Computed values

With Boltzmann equation in PET-OMat, on a structure that the potential relaxed and DFT didn't, we obtain for KCrVO3F3 (P212121) (temperature: 300) an average κL at room temperature (MLIP, BTE) of 1.37 W/m-K, a lattice thermal conductivity (LTC) along the highest-LTC direction, MLFF-based BTE, 300 K of 1.71 W/m-K, a lowest directional lattice thermal conductivity at room temperature from the Boltzmann transport equation with a machine-learning interatomic potential of 1.03 W/m-K, a κph anisotropy ratio (max/min, 300 K, MLFF + BTE) of 1.66, an isotopically pure mean κL at room temperature (MLIP, BTE) of 1.37 W/m-K and a mean relative phonon linewidth at room temperature (BTE, machine-learning potential) of 3.49 %. With Boltzmann equation in PET-MAD, on a structure that the potential relaxed and DFT didn't, we obtain for BaCu6O4 (P2_1/c, no. 14) (temperature: 300) an average κL at room temperature (MLIP, BTE) of 0.58 W/m-K, a lattice thermal conductivity (LTC) along the highest-LTC direction, MLFF-based BTE, 300 K of 0.61 W/m-K, a lowest directional lattice thermal conductivity at room temperature from the Boltzmann transport equation with a machine-learning interatomic potential of 0.54 W/m-K, a κph anisotropy ratio (max/min, 300 K, MLFF + BTE) of 1.12, an isotopically pure mean κL at room temperature (MLIP, BTE) of 0.58 W/m-K and a mean relative phonon linewidth at room temperature (BTE, machine-learning potential) of 6.15 %. Calculations on bixbyite aluminium oxide (temperature: 300, grain: 20) with Boltzmann equation in PET-MAD, on a structure that the potential relaxed and DFT didn't yield an average κL at room temperature (MLIP, BTE) of 18.09 W/m-K, a lattice thermal conductivity (LTC) along the highest-LTC direction, MLFF-based BTE, 300 K of 18.09 W/m-K, a lowest directional lattice thermal conductivity at room temperature from the Boltzmann transport equation with a machine-learning interatomic potential of 18.09 W/m-K, a κph anisotropy ratio (max/min, 300 K, MLFF + BTE) of 1.00, an isotopically pure mean κL at room temperature (MLIP, BTE) of 18.10 W/m-K and a mean relative phonon linewidth at room temperature (BTE, machine-learning potential) of 1.18 %. Experimentally, Al2O3 (sapphire, R-3c) has a thermal conductivity of 40 W/(m K) (300 K). Calculations on Mg2MnF6 (P4_2/mnm, no. 136) (temperature: 300) with Boltzmann equation in PET-OMat, on a structure that the potential relaxed and DFT didn't (remark: without scattering by spins) yield an average κL at room temperature (MLIP, BTE) of 7.74 W/m-K, a lattice thermal conductivity (LTC) along the highest-LTC direction, MLFF-based BTE, 300 K of 8.07 W/m-K, a lowest directional lattice thermal conductivity at room temperature from the Boltzmann transport equation with a machine-learning interatomic potential of 7.57 W/m-K, a κph anisotropy ratio (max/min, 300 K, MLFF + BTE) of 1.07, an isotopically pure mean κL at room temperature (MLIP, BTE) of 7.77 W/m-K and a MLIP lattice thermal conductivity in the a direction at room temperature from the phonon BTE of 7.57 W/m-K. With Boltzmann equation in PET-MAD, on a structure that the potential relaxed and DFT didn't, we obtain for AlGePN4 (P2_1/m, no. 11) (temperature: 300) an average κL at room temperature (MLIP, BTE) of 50.85 W/m-K, a lattice thermal conductivity (LTC) along the highest-LTC direction, MLFF-based BTE, 300 K of 81.87 W/m-K, a lowest directional lattice thermal conductivity at room temperature from the Boltzmann transport equation with a machine-learning interatomic potential of 27.62 W/m-K, a κph anisotropy ratio (max/min, 300 K, MLFF + BTE) of 2.96, an isotopically pure mean κL at room temperature (MLIP, BTE) of 54.05 W/m-K and a mean relative phonon linewidth at room temperature (BTE, machine-learning potential) of 0.51 %. Calculations on CsCdGaTe3 (C2/c, no. 15) (temperature: 300) with Boltzmann equation in PET-MAD, on a structure that the potential relaxed and DFT didn't yield an average κL at room temperature (MLIP, BTE) of 0.48 W/m-K, a lattice thermal conductivity (LTC) along the highest-LTC direction, MLFF-based BTE, 300 K of 0.58 W/m-K, a lowest directional lattice thermal conductivity at room temperature from the Boltzmann transport equation with a machine-learning interatomic potential of 0.28 W/m-K, a κph anisotropy ratio (max/min, 300 K, MLFF + BTE) of 2.07, an isotopically pure mean κL at room temperature (MLIP, BTE) of 0.49 W/m-K and a mean relative phonon linewidth at room temperature (BTE, machine-learning potential) of 3.31 %. With Boltzmann equation in PET-MAD, on a structure that the potential relaxed and DFT didn't, we obtain for NaAlTe3 (Pnma) (temperature: 300) an average κL at room temperature (MLIP, BTE) of 0.84 W/m-K, a lattice thermal conductivity (LTC) along the highest-LTC direction, MLFF-based BTE, 300 K of 1.08 W/m-K, a lowest directional lattice thermal conductivity at room temperature from the Boltzmann transport equation with a machine-learning interatomic potential of 0.60 W/m-K, a κph anisotropy ratio (max/min, 300 K, MLFF + BTE) of 1.82, an isotopically pure mean κL at room temperature (MLIP, BTE) of 0.84 W/m-K and a mean relative phonon linewidth at room temperature (BTE, machine-learning potential) of 4.52 %. Calculations on AlSiCN (P3m1, no. 156) (temperature: 300, grain: 20) with Boltzmann equation in PET-MAD, on a structure that the potential relaxed and DFT didn't yield an average κL at room temperature (MLIP, BTE) of 233.42 W/m-K, a lattice thermal conductivity (LTC) along the highest-LTC direction, MLFF-based BTE, 300 K of 255.14 W/m-K, a lowest directional lattice thermal conductivity at room temperature from the Boltzmann transport equation with a machine-learning interatomic potential of 189.96 W/m-K, a κph anisotropy ratio (max/min, 300 K, MLFF + BTE) of 1.34, an isotopically pure mean κL at room temperature (MLIP, BTE) of 242.93 W/m-K and a mean relative phonon linewidth at room temperature (BTE, machine-learning potential) of 0.18 %. Calculations on Cu2ZnSiS4 (I-42m) (temperature: 300) with Boltzmann equation in PET-MAD, on a structure that the potential relaxed and DFT didn't yield an average κL at room temperature (MLIP, BTE) of 4.95 W/m-K, a lattice thermal conductivity (LTC) along the highest-LTC direction, MLFF-based BTE, 300 K of 5.05 W/m-K, a lowest directional lattice thermal conductivity at room temperature from the Boltzmann transport equation with a machine-learning interatomic potential of 4.76 W/m-K, a κph anisotropy ratio (max/min, 300 K, MLFF + BTE) of 1.06, an isotopically pure mean κL at room temperature (MLIP, BTE) of 5.00 W/m-K and a mean relative phonon linewidth at room temperature (BTE, machine-learning potential) of 3.16 %. With Boltzmann equation in PET-MAD, on a structure that the potential relaxed and DFT didn't, we obtain for Ba3Lu2O6 (R-3c, no. 167) (temperature: 300) an average κL at room temperature (MLIP, BTE) of 3.05 W/m-K, a lattice thermal conductivity (LTC) along the highest-LTC direction, MLFF-based BTE, 300 K of 4.60 W/m-K, a lowest directional lattice thermal conductivity at room temperature from the Boltzmann transport equation with a machine-learning interatomic potential of 2.27 W/m-K, a κph anisotropy ratio (max/min, 300 K, MLFF + BTE) of 2.02, an isotopically pure mean κL at room temperature (MLIP, BTE) of 3.05 W/m-K and a mean relative phonon linewidth at room temperature (BTE, machine-learning potential) of 3.19 %. Calculations on CdMnO2 (I-42d, no. 122) (temperature: 300, grain: 50) with Boltzmann equation in PET-OMat, on a structure that the potential relaxed and DFT didn't yield an average κL at room temperature (MLIP, BTE) of 12.17 W/m-K, a lattice thermal conductivity (LTC) along the highest-LTC direction, MLFF-based BTE, 300 K of 12.27 W/m-K, a lowest directional lattice thermal conductivity at room temperature from the Boltzmann transport equation with a machine-learning interatomic potential of 11.98 W/m-K, a κph anisotropy ratio (max/min, 300 K, MLFF + BTE) of 1.02, an isotopically pure mean κL at room temperature (MLIP, BTE) of 12.49 W/m-K and a mean relative phonon linewidth at room temperature (BTE, machine-learning potential) of 0.97 %. Calculations on LiBaBi (Pnma) (temperature: 300) with Boltzmann equation in PET-MAD, on a structure that the potential relaxed and DFT didn't yield an average κL at room temperature (MLIP, BTE) of 2.10 W/m-K, a lattice thermal conductivity (LTC) along the highest-LTC direction, MLFF-based BTE, 300 K of 2.51 W/m-K, a lowest directional lattice thermal conductivity at room temperature from the Boltzmann transport equation with a machine-learning interatomic potential of 1.56 W/m-K, a κph anisotropy ratio (max/min, 300 K, MLFF + BTE) of 1.61, an isotopically pure mean κL at room temperature (MLIP, BTE) of 2.11 W/m-K and a mean relative phonon linewidth at room temperature (BTE, machine-learning potential) of 2.16 %.